With rev-vdW-DF2, we obtain for an adsorbed H atom on Al3Sc(111) with mixed Al–Sc termination (hydrogen in the energetically favored site, area density 1.1 nm⁻²) a Δr_max (host atoms) of 0.09 angstrom and a host deformation energy of 0.04 eV.

Calculations on the transition state for O diffusion into Rh(111) (the most weakly bound atom of an adsorbed layer of 5.3 O atoms/nm² (3 per cell), with the others left on the surface, between its most stable site up to 2.15 Å deep and that 2.15 to 4.3 Å deep) with rev-vdW-DF2 yield a maximum host-atom displacement induced by all O atoms in the cell of 0.27 angstrom and an E_strain of the host lattice (whole cell, due to all O atoms) of 2.34 eV.

Calculations on subsurface interstitial F under the Ni/Si-terminated NiSi(111) surface (axes b < a < c, the most weakly bound atom of an adsorbed layer of 10.4 F atoms/nm² (8 per cell), with the others left on the surface, most stable site 2.15 to 4.3 Å deep) with rev-vdW-DF2 (remark: a host atom moved far off its site) yield a maximum host-atom displacement induced by all F atoms in the cell of 1.33 angstrom and an E_strain of the host lattice (whole cell, due to all F atoms) of 3.22 eV.

With rev-vdW-DF2, we obtain for the transition state for H diffusion into Ir(111) (between the most favorable on-surface site and the most favorable site in the first 2.15 Å below the surface, 1.7 H atoms/nm²) a Δr_max (host atoms) of 0.38 angstrom and a host deformation energy of 0.66 eV.